At the r2SCAN+rVV10, under hydrostatic pressure level, PPtSc [F$\bar{4}$3m] shows a hydrostatic bulk modulus of 143 GPa.

At the HSE06 hybrid DFT level, B$_3$H$_2$NO$_4$ [P1] shows a cell volume per atom of 6.2 Å^3/atom.

At the GGA-PBE level, Ag$_3$K$_3$P$_2$ [R$\bar{3}$m] shows a crystallographic density D$_x$ of 3.81 g/cc, a ΔE vs. competing phases of -50 meV atom⁻¹ and an E$_{coh}$ per atom of 2.50 eV/atom.

According to r2SCAN meta-GGA, LaScNiP2 [P63mc] has a rigidity modulus of 70.1 GPa and a Young's modulus (Y) of 174 GPa.